At the r2SCAN-D4//ωB97X-D3(BJ) level, the gas-phase dissociative electron attachment e⁻ + Mg(OH)(Me-amd) → Mg(Me-amd) + OH⁻ (Me-amd: N,N'-dimethylacetamidinato) (remark: not checked against measurements) shows a thermochemical threshold Eth(0 K) of 3.10 eV.

At the RPBE on rescaled rev-vdW-DF2 geometries level, H substituting for one Ni atom in the outermost layer of the ferromagnetic Ni(111) surface (vacancy formation included, H at the side of the vacancy) (remark: the same calculation in rev-vdW-DF2 missed its lab check on pure metals; metastable, as the impurity lies lower away from the site) shows a substitutional formation energy of H on the Ni site relative to ½ H2(g) and ferromagnetic bulk Ni of 0.76 eV and an E_segr from a like site at 4.0 Å depth to this site (negative if exothermic) of -0.66 eV.

At the G0W0@ωB97X-D3(BJ)//ωB97X-D3(BJ) level, gaseous W(CO)3(PH3) (name: tricarbonyl(phosphine)tungsten) (remark: not checked against measurements) shows an IE of occupied level 1, numbered from the top with degenerate levels merged of 7.5 eV, an IE of occupied level 2, numbered from the top with degenerate levels merged of 7.7 eV, an IE of occupied level 3, numbered from the top with degenerate levels merged of 11.8 eV, an IE of occupied level 4, numbered from the top with degenerate levels merged of 13.7 eV, an IE of occupied level 5, numbered from the top with degenerate levels merged of 14.1 eV and an IE of occupied level 6, numbered from the top with degenerate levels merged of 14.2 eV.

At the DFT (r2SCAN) level, the polar Pca2₁ phase of Hf0.75Zr0.25O2 with 6.25 cat.% Gd and compensating vacancies on 1.56% of O sites (unstressed, one Hf23Zr7Gd2O63 SQS, +P to −P along the lowest unconstrained path located, 32 f.u. switched) (remark: not checked against measurements) shows a polarization reversal barrier of 52.3 meV per formula unit.

At the binary-encounter-Bethe (BEB) theory on Hartree-Fock orbitals with an ωB97M-V threshold level, gaseous SiMeBr3 (name: tribromo(methyl)silane) (remark: this method missed its lab check) shows a total electron-impact ionization cross section at the peak of 16.8 Å².

At the DFT (PBEsol) level, Al_4/θ-TaN(0001):NH (1 ML, on the next N sites) (energetically best arrangement flat on the substrate) (remark: an idealized termination) shows a sum of the Bader charges of the cluster atoms of 5.22 e and a net spin magnetisation of the cluster by Hirshfeld partitioning of 0.0 μ_B.

According to RPBE//rev-vdW-DF2, the reaction CH3NH* → CH3* + NH* on Al/Cu-terminated θ-CuAl2(101) has a forward barrier Ea,fwd, referenced to the adsorbed reactant of 2.09 eV.

At the ωB97M-V/SMD//B3LYP-D4 with no outer waters level, aqueous [Cd(H3SiO4)2(H2O)4] (octahedral, singlet, ligand bound by 2 O, protonated at O ×6; ligand, in any protonation state: silicate) shows an intrinsic atomic orbital (IAO) charge of the Cd atom of 1.58 e, a mean intrinsic atomic orbital (IAO) charge per H3SiO4 ligand of -0.88 e, an IAO charge per coordinated H2O (avg.) of 0.04 e and a most positive IAO partial charge among the hydrogen atoms of 0.430 e.

At the harmonic transition-state theory on rev-vdW-DF2 level, the reaction NiH(tmeda)Cl* → Ni(tmeda)Cl* + H* on Al-terminated NiAl(100) (tmeda: tetramethylethylenediamine) (remark: this method missed its lab check on barriers) shows a log10 k_fwd (s⁻¹) at 200 °C of 8.5, a log10 k_fwd (s⁻¹) at 300 °C of 9.4, a log10 k_fwd (s⁻¹) at 400 °C of 10.0 and a log10 of the reverse rate constant in s⁻¹ at 300 °C, per site at unit coverages of 9.8.

At the r2SCAN+rVV10 on rescaled rev-vdW-DF2 geometries level, the Si/Ti-terminated (131) surface of C54-structured TiSi2 containing one Nb-on-Si point defect at a depth of 4.6 Å (axis convention a < b < c) (remark: the same calculation in rev-vdW-DF2 missed its lab check on pure metals) shows an E_f(Nb_Si) with respect to solid Nb and Si of 1.48 eV.

At the HSE06 on r2SCAN geometries level, an O atom (bonded to 2 In and 1 Ga; 3.70 Å from the defect) at interstitial H (charge -1; as a hydroxyl; nearest metals Ga at 2.5 Å, In at 2.6 Å, Zn at 2.6 Å, Zn at 3.0 Å and In at 3.1 Å) in amorphous InGaZnO_x (In/Ga/Zn molar ratio 3/2/1) (remark: such values missed their lab check; a learned potential made the glass; it may ionize in a larger cell; metals trap two of the electrons, and in HSE06 such forms are almost never as stable as charge +1; includes a lasting rearrangement of the glass) shows a ¹⁷O quadrupolar coupling constant C_Q of 4.93 MHz.

At the rev-vdW-DF2 on r2SCAN+rVV10 geometries level, the reaction Si-O + H2O → Si-OH + H-O of one molecule with one Si-O bond in non-crystalline TiSi2O6 (at a representative 1.61 Å Si–O bond, attacked Si coordinated by 4 O, leaving O by 1 Si and 1 Ti, Si–O–Ti angle 139°) (remark: not checked against measurements; a learned potential made the glass; other bonds change too; the search is unsure in glasses with a metal; counted from a lower form of the glass) shows an energy of the pre-reaction complex relative to the gas-phase molecule and the bare glass of -0.47 eV.

At the ωB97M-V/C-PCM//B3LYP-D4 level, F⁻-induced Y–O bond scission in the Y2O3 model cluster YF2(H2O)-OY(OH)2(H2O) in water (extra explicit waters: 3, etchant: 1 M, path: new group binds to the metal first) (remark: this method missed its lab check; the change with temperature is unreliable; the metal has fewer neighbors than in many solids, so may react far more easily than its film; the metal may hold too few waters; ωB97M-V's barriers on metals are below measured ones; forms with a further bridge, which can be much lower, were left out) shows a lg(k/s⁻¹) per bond from Eyring theory at 80 °C and c(etchant) = 1 mol/L of 4.8.

At the ωB97M-V/C-PCM//B3LYP-D4 level, OH⁻-induced splitting of Ge(OGeH3)(OH)2-OGeH3 (GeO2 model cluster) at its Ge–O bond under aqueous conditions (1 M etchant, 3 more waters treated explicitly, associative channel) (remark: this method missed its lab check; the change with temperature is unreliable) shows a lg(k/s⁻¹) per bond from Eyring theory at 80 °C and c(etchant) = 1 mol/L of 7.2.

According to harmonic transition-state theory on r2SCAN+rVV10//rev-vdW-DF2, the reaction cyclo[CH2CH2CH2CH2CH]* → cyclo[CH2CH2CH2CHCH]* + H* on Mo/N-terminated β-Mo2N(001) (remark: the same calculation in rev-vdW-DF2 missed its lab check on barriers) has a log10 k_fwd (s⁻¹) at 200 °C of 8.7, a log10 k_fwd (s⁻¹) at 300 °C of 9.4, a log10 k_fwd (s⁻¹) at 400 °C of 9.9 and a log10 of the reverse rate constant in s⁻¹ at 300 °C, per site at unit coverages of 5.1.

At the hybrid DFT (HSE06) level, vacant O site in amorphous In–Sn–Zn oxide (In:Sn:Zn = 1:1:1) (remark: a learned potential made the glass; probably too shallow; leaves out levels buried in the valence band; some of its traps are shallow in r2SCAN, and may ionise in a larger cell) shows a standard deviation over sites of the occupied Kohn-Sham defect level, charge 0 of 0.32 eV.

According to LAK on r2SCAN geometries, an O atom (bonded to 1 In and 2 Ga; 3.58 Å from the defect) at an O vacancy (charge +2; the missing O was bonded to 3 In; nearest metals In at 2.2 Å, In at 2.4 Å, In at 2.7 Å, Ga at 2.8 Å and Zn at 3.3 Å) in amorphous InGaZnO_x (In/Ga/Zn molar ratio 2/3/1) (remark: such values missed their lab check; a learned potential made the glass) has a ¹⁷O quadrupolar coupling constant C_Q of 3.83 MHz.

At the DFT (r2SCAN) level, a Zn atom (bonded to 4 O; 3.19 Å from the defect) at an O vacancy (charge +2; the missing O was bonded to 1 Ga and 3 Zn; nearest metals Zn at 1.8 Å, Zn at 2.1 Å, Zn at 2.3 Å, Ga at 2.5 Å and Zn at 3.2 Å) in amorphous gallium-zinc oxide (1:5 Ga:Zn) (remark: such values missed their lab check; a learned potential made the glass) shows a ⁶⁷Zn quadrupolar coupling constant C_Q of 35.7 MHz and an asymmetry parameter η of the electric field gradient tensor of 0.66.

At the r2SCAN ΔSCF on r2SCAN+rVV10 geometries level, a surface Hf atom (bonded to 6 O, and to Br of the adsorbate; 1.5 Å below the adsorbate-free surface's top heavy atom; one of 2 alike) beside intact adsorbed SiBr4 on OH-terminated m-HfO2(-111) (terminal OH: 2.3 nm⁻², bridging OH: 2.3 nm⁻²) (surface concentration Γ = 0.76 nm⁻²) (remark: its lab check passed, but had no case like this; partly dissociated, with a bond stretched by over 18%; its calibration, in a metal, may not carry over; at best metastable, as a reacted form is lower; less sure for a transition metal in a compound) shows an EB(Hf 4f7/2) (adsorbate-free surface E_vac = 0, calibrated to one experimental line) of 21.62 eV.

At the HSE06 on r2SCAN geometries level, Nb substituting for Si at the C core of a 90° Shockley partial in SiC (F-43m) (Burgers vector 1/6⟨112⟩, line along ⟨110⟩, glide plane (111), core structure: glide set, with the double-period reconstruction, one defect per 12.3 Å of line) (remark: not checked against measurements) shows a most stable charge state at the dislocation core with the Fermi level at mid-gap of 1 e, a thermodynamically stable defect charge state in bulk, midgap Fermi level of 1 e, a charge transition level ε(+1/0) at the dislocation core, relative to the bulk VBM of 1.40 eV and a charge transition level ε(0/-1) at the dislocation core, relative to the bulk VBM of 1.53 eV.

According to DD-RSH-CAM, the point defect Se_{F} in sellaite (MgF2) (remark: this method missed its lab check on levels) has an emission linewidth at 300 K for hole capture by the -1 charge state of 0.85 eV.

At the DFT (r2SCAN) level, orthorhombic Pmc2₁ MgZnO2 with Ge at 2.6×10²¹ cm⁻³ on 12.5% of Mg sites (ordered alloy, periodic array of neutral dopants, at the undoped r2SCAN lattice, site symmetry m) (remark: not checked against measurements; the host is distorted throughout the cell) shows an average distance from Ge to its nearest neighbors of 2.162 Å, a distance from Ge to its closest neighboring atom of 1.928 Å, a longest bond distance from Ge to its first coordination shell of 2.847 Å, a Ge off-centering distance of 0.07 Å and an average first-shell distance around the replaced atom in the undoped lattice of 1.964 Å.

According to transition-state theory on ωB97M-V//r2SCAN+rVV10, the reaction O-VOCl2* + H2O → O-VCl2(OH)2* (addition across a double bond; following O-H* + VOCl3 → O-VOCl2* + HCl; the grafted V is bonded to one O of the surface) on α-cristobalite SiO2(101) with 4.9 single silanols per nm² (1.63 nm² cell) (remark: not checked against measurements) has a base-10 logarithm of the per-site rate (s⁻¹, per free site) of barrier crossing from the gas at 1 Torr and 100 °C of -9.2, a base-10 logarithm of the per-site rate (s⁻¹, per free site) of barrier crossing from the gas at 1 Torr and 200 °C of -7.1, a base-10 logarithm of the per-site rate (s⁻¹, per free site) of barrier crossing from the gas at 1 Torr and 300 °C of -5.8, a base-10 logarithm of the per-site rate (s⁻¹, per free site) of barrier crossing from the gas at 1 Torr and 400 °C of -4.9, a log10 of the surface reaction rate constant in s⁻¹, starting from the adsorbed state, at 100 °C of -6.5 and a log10 of the surface reaction rate constant in s⁻¹, starting from the adsorbed state, at 200 °C of -2.8.

At the HSE06 on r2SCAN geometries level, an O atom (bonded to 1 In and 3 Zn; to 2 In and 2 Zn without the defect; 2.72 Å from the defect) at an O vacancy holding two H (charge +2; as one H on metal and a hydroxyl; the missing O was bonded to 1 In and 2 Zn; nearest metals Zn at 1.7 Å, In at 2.1 Å, Zn at 2.5 Å, In at 3.4 Å and In at 3.5 Å) in amorphous indium-zinc oxide (2:1 In:Zn) (remark: such values missed their lab check; a learned potential made the glass) shows a ¹⁷O quadrupolar coupling constant C_Q of -2.03 MHz.

At the DFT (r2SCAN) level, (111) cleavage through a layer of substitutional Zr on Ir sites in Ir (Fm-3m) (3.91 Zr atoms/nm² (1 per 4 primitive surface cells), charge-neutral supercell, cleaved between atomic layers 2.22 Å apart) (remark: not checked against measurements) shows a change in work of separation per Zr solute atom vs. the undoped crystal, without surface relaxation of -0.01 eV, an ideal cleavage strength (rigid separation) of 39.9 GPa and a relative change in cohesive strength (peak traction) vs. the pure crystal of -6.0 %.

According to r2SCAN+rVV10, an N atom (bonded to H and 2 Si, and to Al of the surface; donating an H bond to N) of intact adsorbed SiMe3(NHSiMe3) on clean AlN(10-10) (surface concentration Γ = 0.59 nm⁻²) (remark: at best metastable, as a reacted form is lower) has a nitrogen–hydrogen bond length of 1.05 Å, a N-Si bond length (min) of 1.81 Å, a maximum bond distance r_max(N–Si) of 1.82 Å, a bond length between adsorbate N and surface Al of 2.09 Å, a H···N distance of the donated hydrogen bond of 2.01 Å and a height along the surface normal, measured from the adsorbate-free slab's topmost heavy atom of 2.0 Å.

At the rev-vdW-DF2 level, CH2CH2I adsorbed on Mo(110) with an I precoverage of 5.3 nm⁻² (simulation cell of 1.12 nm² in the surface plane) (remark: the layer rearranges into a higher form than its reference, and a lower one may exist) shows a nearest-neighbour C_ads–Mo_surf distance of 2.29 Å, a longest C-H bond length in the adsorbate of 1.12 Å, a length of the C–C bond in the adsorbed state of 1.49 Å and a d(C–I) in the adsorbate of 2.24 Å.

At the HSE06 on r2SCAN geometries level, an O atom (bonded to 1 Ga and 3 Zn; 3.20 Å from the defect) at an O vacancy holding two H (charge +2; as one H on metal and a hydroxyl; the missing O was bonded to 1 Ga and 2 Zn; nearest metals Ga at 1.7 Å, Zn at 2.1 Å, Zn at 2.1 Å, Zn at 2.9 Å and Zn at 3.8 Å) in amorphous gallium-zinc oxide (1:1 Ga:Zn) (remark: such values missed their lab check; a learned potential made the glass) shows a ¹⁷O quadrupolar coupling constant C_Q of 1.36 MHz.

At the r2SCAN with a full core hole level, an O atom (neighbours Ga at 1.76 Å (which has 4 O), Ga at 1.83 Å (5 O)) in amorphous Ga2O3 (a-Ga2O3) (pristine structure from quench run 5, 1 eV line broadening, absolute energy scale set by the measured peak of ZnO) (remark: not checked against measurements; a learned potential made the glass) shows an oxygen K-edge photoabsorption cross section at peak 1 of 5 of 0.91 Mb, an O K-edge XAS peak cross-section (peak 2 of 5) of 0.71 Mb, a σ_peak (O K-edge XAS, peak 3 of 5) of 0.48 Mb, a σ_peak (O K-edge, peak 4 of 5) of 0.41 Mb and a σ_peak (O K-edge, peak 5 of 5) of 0.40 Mb.

According to r2SCAN+rVV10//rev-vdW-DF2, the reaction RuF5* → RuF4* + F* on Ru(0001) precovered with 11.8 H per nm² (1.02 nm² cell) (remark: the same calculation in rev-vdW-DF2 missed its lab check on clean surfaces' barriers) has a forward barrier Ea,fwd, referenced to the adsorbed reactant of 0.33 eV, an apparent activation energy relative to the gas-phase reactant of -3.09 eV and a transition-state energy relative to that on the clean surface, both referenced to the gas phase of 1.43 eV.

At the PBE0-D3(BJ) on r2SCAN+rVV10 geometries level, one Ar atom in amorphous MgSiO3 (at one cell's lowest site, centred 2.69 Å from the nearest atom of the undisturbed glass, closest contact Ar to O 2.82 Å) (remark: not checked against measurements; a learned potential made the glass) shows a gas insertion energy E_ins (w.r.t. the free gas, negative for binding) of -0.01 eV.

At the DD-r2SCAN level, Y_{Zr}-V_{O} in ordered Hf0.5Zr0.5O2 (Pc) (O site, 1 Hf + 2 Zr neighbours at a mean 2.11 Å, net moment 1 μB at charge -2 and 0 μB at charge -3) (remark: one charge is never the lowest (negative U); the pair isn't bound at some charges; the host also self-traps holes; such values missed their lab check) shows an emission linewidth at 0 K for hole capture by the -3 charge state of 0.44 eV.